{"formula": "CsAgMgSe₂", "sg": "#119", "xc": "HSEsol", "calculated Eg^dir [eV]": 2.31, "density [g/cc]": 5.11, "energy relative to the most stable decomposition products [meV per atom]": -17}
{"formula": "MnCuP", "sg": "#70", "xc": "r2SCAN+rVV10", "atomic volume [Å^3/atom]": 14}
{"formula": "Eu₂TeS", "sg": "#166", "xc": "DFT (PBE)", "atomic volume [Å^3/atom]": 30}
{"formula": "NaAgFe₂Se₄", "sg": "#8", "xc": "r2SCAN+rVV10", "calculated band gap Eg [eV]": 0.6}
{"formula": "Na₃I₂Cl", "sg": "#164", "xc": "HSE06 hybrid DFT", "calculated band gap Eg [eV]": 4.4}
{"formula": "Sr₂LuTaO₆", "sg": "#225", "xc": "r2SCAN meta-GGA", "density [g/cc]": 7.38, "energy relative to the most stable decomposition products [meV per atom]": 49, "energy of cohesion [eV per atom]": 6.72}
{"formula": "K2GdCuMo2O10", "sg": "P-1", "case": "compare: mixture", "xc": "LDA against the same mixture", "LDA energy relative to the mixture of competing phases [meV per atom]": 33}
{"formula": "K₂NiAs₂", "sg": "#63", "xc": "r2SCAN meta-GGA", "density [g/cc]": 3.61, "energy relative to the most stable decomposition products [meV per atom]": -26, "energy of cohesion [eV per atom]": 2.95}
{"formula": "Eu(OH)₂Cl", "sg": "#11", "xc": "r2SCAN+rVV10", "atomic volume [Å^3/atom]": 12}
{"formula": "Ra₄SrUO₈", "sg": "#1", "xc": "r2SCAN meta-GGA", "enthalpy of formation [eV per atom]": -3.0}
{"formula": "Be₃ScO₃(BO₃)", "sg": "#146", "xc": "r2SCAN meta-GGA", "atomic volume [Å^3/atom]": 9}
{"formula": "Ag2VO4", "sg": "C2/m", "xc": "r2SCAN meta-GGA", "enthalpy of formation [eV per atom]": -1.3}